Calculated properties

crystal, functional, hole barrier from the film into the substrate [eV], electron barrier from the substrate into the film [eV]
I-43d Bi4Ge3O12(110) on R-3c LaAlO3(11-20), r2SCAN+rVV10 with HSE06 band edges, -0.922, -1.58
Cs₂PaF₇(001) (C2/c)/SrO(100) (Fm3̄m) heterointerface, r2SCAN+rVV10 with HSE06 band edges, -2.54, -1.46
MgO(100) (Fm3̄m)/CsPbBr₃(100) (Pm3̄m) heterointerface, r2SCAN+rVV10 with HSE06 band edges, -1.11, 4.56
CuInS₂(110) (I4̄2d)/K₂O(110) (Fm3̄m) heterointerface, r2SCAN+rVV10 with HSE06 band edges, 0.332, -1.70
MnTe(112̄0) (P6₃/mmc)/ZrGeO₄(001) (I4₁/a) heterointerface, r2SCAN+rVV10 with HSE06 band edges, 4.52, -0.241
Cu₃PSe₄(010) (Pmn2₁)/BaMg₂P₂(0001) (P3̄m1) heterointerface, r2SCAN+rVV10 with HSE06 band edges, -0.0709, -0.756
InSiTe₃(0001) (P3̄1m)/MoTe₂(0001) (P6₃/mmc) heterointerface, r2SCAN+rVV10 with HSE06 band edges, -0.295, -0.630
SrMnO₃(111) (Pm3̄m)/BaAl₂O₄(0001) (P6₃22) heterointerface, r2SCAN+rVV10 with HSE06 band edges, 0.699, -2.98
C2/m Al2O3(100) on Pnma GeS(100), r2SCAN+rVV10 with HSE06 band edges, -2.78, 2.17
Ge(100) (Fd3̄m)/LaP(100) (Fm3̄m) heterointerface, r2SCAN+rVV10 with HSE06 band edges, 0.536, 1.13
Al₂O₃(0001) (R3̄c)/Ge₂As₂Te₅(0001) (P3̄m1) heterointerface, r2SCAN+rVV10 with HSE06 band edges, -1.91, 5.83
MgTi₂O₅(001) (Cmcm)/SnO₂(101) (P4₂/mnm) heterointerface, r2SCAN+rVV10 with HSE06 band edges, -0.209, 1.39
I-42d CuInS2(101) on P63/mmc AgAlO2(10-10), r2SCAN+rVV10 with HSE06 band edges, 1.55, -0.138
SnWO₄(110) (Pnna)/Se(101̄0) (P3₁21) heterointerface, r2SCAN+rVV10 with HSE06 band edges, -0.568, -0.365
P21/c As2S3(010) on R-3m Sb2Te3(0001), r2SCAN+rVV10 with HSE06 band edges, -1.32, 1.17
P42/mnm NiF2(100) on Pm-3m SrTiO3(110), r2SCAN+rVV10 with HSE06 band edges, -0.500, 2.15